DFT results

* a parallel bilayer of Sb2Te3 with its upper layer shifted 5/12 of the cell's long diagonal from AbCaB BcAbC stacking, sites lettered from the bottom, anions in capitals, AbCaB CaBcA is at 1/3: r2SCAN+rVV10 (remark: not checked against measurements) energy relative to AbCaB CaBcA stacking 20.53 meV per unit cell, interlayer distance between facing atomic planes 3.121 Å